formula; symmetry; method; result
Na₂Pt₃In; R3̄m; DFT-r2SCAN; "average net Bader charge per Na atom 0.82 e; average net Bader charge per Pt atom -0.75 e; average net Bader charge per In atom 0.62 e"
In8As7P; F-43m; r2SCAN+rVV10; "average net Bader charge per In atom 0.85 e; average net Bader charge per As atom -0.84 e; average net Bader charge per P atom -0.95 e"
Ru2CrGe; Fm-3m; DFT-r2SCAN; "average net Bader charge per Ru atom -0.59 e; average net Bader charge per Cr atom 0.95 e; average net Bader charge per Ge atom 0.23 e"
CuAuF5; C2/c; r2SCAN+U+rVV10; "average net Bader charge per Cu atom 1.46 e; average net Bader charge per Au atom 1.57 e; average net Bader charge per F atom -0.61 e"
Sr₃Ir₂Ge₃; Cmcm; DFT-r2SCAN; "average net Bader charge per Sr atom 1.34 e; average net Bader charge per Ir atom -1.37 e; average net Bader charge per Ge atom -0.43 e"
C₄H₁₀ClNO₃; P2₁; r2SCAN+rVV10; "average net Bader charge per C atom 0.73 e; average net Bader charge per H atom 0.25 e; average net Bader charge per O atom -1.19 e; average net Bader charge per N atom -1.15 e; average net Bader charge per Cl atom -0.75 e"
BaCuF₆; P1̄; DFT-r2SCAN; "average net Bader charge per Ba atom 1.79 e; average net Bader charge per Cu atom 1.83 e; average net Bader charge per F atom -0.60 e"
LiAg₅Cl₆; C2/m; DFT-r2SCAN; "average net Bader charge per Li atom 0.92 e; average net Bader charge per Ag atom 0.62 e; average net Bader charge per Cl atom -0.67 e"
Rb2KCoF6; C2/m; r2SCAN+U; "average net Bader charge per Rb atom 0.92 e; average net Bader charge per K atom 0.88 e; average net Bader charge per Co atom 1.99 e; average net Bader charge per F atom -0.78 e"
K3BeCl5; I4/mcm; r2SCAN+rVV10; "average net Bader charge per K atom 0.86 e; average net Bader charge per Be atom 1.72 e; average net Bader charge per Cl atom -0.86 e"
Y2Be2SiO7; P-421m; DFT-r2SCAN; "average net Bader charge per Y atom 2.28 e; average net Bader charge per Be atom 1.75 e; average net Bader charge per Si atom 3.32 e; average net Bader charge per O atom -1.63 e"
Pr₅Ni₁₉; R3̄m; DFT-r2SCAN; "average net Bader charge per Pr atom 1.40 e; average net Bader charge per Ni atom -0.37 e"
TaPd₂; Immm; DFT-r2SCAN; "average net Bader charge per Ta atom 1.34 e; average net Bader charge per Pd atom -0.67 e"
MgSe; P6₃/m; r2SCAN+rVV10; "average net Bader charge per Mg atom 1.66 e; average net Bader charge per Se atom -1.66 e"
Rb6ZnS4; P63mc; r2SCAN+rVV10; "average net Bader charge per Rb atom 0.77 e; average net Bader charge per Zn atom 0.87 e; average net Bader charge per S atom -1.38 e"
ScPt₉Al₂; P4/mmm; DFT-r2SCAN; "average net Bader charge per Sc atom 1.71 e; average net Bader charge per Pt atom -0.67 e; average net Bader charge per Al atom 2.15 e"
Zr₂Pd₃Zn₂; C2/m; DFT-r2SCAN; "average net Bader charge per Zr atom 1.68 e; average net Bader charge per Pd atom -1.07 e; average net Bader charge per Zn atom -0.08 e"
C₁₅H₁₄BrNO; P1; r2SCAN+rVV10; "average net Bader charge per C atom 0.12 e; average net Bader charge per H atom 0.06 e; average net Bader charge per O atom -1.16 e; average net Bader charge per N atom -1.31 e; average net Bader charge per Br atom -0.09 e"
C7H8O5; C2/c; r2SCAN+rVV10; "average net Bader charge per C atom 0.73 e; average net Bader charge per H atom 0.11 e; average net Bader charge per O atom -1.19 e"
FrCuPaSe3; Cmcm; r2SCAN+rVV10; "average net Bader charge per Fr atom 0.81 e; average net Bader charge per Cu atom 0.33 e; average net Bader charge per Pa atom 2.07 e; average net Bader charge per Se atom -1.07 e"
Mg2Zn17; R-3m; DFT-r2SCAN; "average net Bader charge per Mg atom 1.61 e; average net Bader charge per Zn atom -0.19 e"
La₂CuRhO₆; P1̄; r2SCAN+U; "average net Bader charge per La atom 2.17 e; average net Bader charge per Cu atom 1.22 e; average net Bader charge per Rh atom 1.55 e; average net Bader charge per O atom -1.18 e"
BaCuZn₄; C2/m; DFT-r2SCAN; "average net Bader charge per Ba atom 1.21 e; average net Bader charge per Cu atom -0.44 e; average net Bader charge per Zn atom -0.19 e"
RhAuAl₂; Amm2; DFT-r2SCAN; "average net Bader charge per Rh atom -2.38 e; average net Bader charge per Au atom -1.49 e; average net Bader charge per Al atom 1.94 e"